compound & space group & functional & remark & me* [m0] \\
\hline
MgZn3Se2Te2 & C2 & LDA+U & - & 0.11 \\
Li₃BiSe₃S & Cm & BEEF-vdW & - & 0.60 \\
RbLiBr2 & Immm & DFT-PBEsol & - & 0.36 \\
K₂Sb₂STe₂Se & P1 & DFT-HSE06 & - & 0.39 \\
Ta-Mn-Co-Al compound TaMnCoAl & F4̄3m & mBJ & - & 1.06 \\
Cd₅ZnS₃Se₃ & R3 & TASK & - & 0.19 \\
Ti₃Pt₃GeSi₂ & Imm2 & DFT-PBEsol & doubtful & 0.52 \\
barium calcium cadmium arsenide (BaCaCdAs₂) & Cmc2₁ & DFT-r2SCAN & - & 0.34 \\